In experiments on ZrO2 (tetragonal, P42/nmc), the smallest direct gap is 5.87 eV (film, nanostructure, 5 nm layers in Al2O3 nanolaminate, Al2O3 absorption subtracted, optical transmission and reflection).
Task: estimate the GW (G₀W₀@PBE) result for tetragonal ZrO2 (under uniaxial strain of +2% in the [001] direction).
Answer: computed lowest direct bandgap 5.717 eV